Q: What does PBEsol on HSE06 geometries give for Cr on Si's site in 3C-SiC (F-43m) (3C polytype, charge +1, spin 1/2, about D2d symmetry, nucleus: C with 4 Si at 1.88 to 1.90 Å, 4.74 Å from the atom with the most spin, mean of 4 alike)?
A: The isotropic ¹³C hyperfine coupling constant is -0.45 MHz, the anisotropic ¹³C HFC A_aniso (A∥ = A_iso + 2A_aniso) is -0.35 MHz and the Voronoi spin population of the atom is -0.005 electrons.